First-principles data

surface reaction CHC_ads → C2_ads + H_ads on Ru(0001) with 5.9 × 10¹⁴ cm⁻² of preadsorbed N, 1.02 nm² cell; harmonic transition-state theory on rev-vdW-DF2 (remark: this method missed its lab check on clean surfaces' barriers; the layer rearranges into a higher form than its reference, and a lower one may exist); log₁₀ of the forward rate constant kf (s⁻¹) at 200 °C: -3.9; log₁₀ of the forward rate constant kf (s⁻¹) at 300 °C: -0.8; log₁₀ of the forward rate constant kf (s⁻¹) at 400 °C: 1.3; log10 of the backward rate constant in site⁻¹ s⁻¹ at 300 °C and unit coverages: 4.3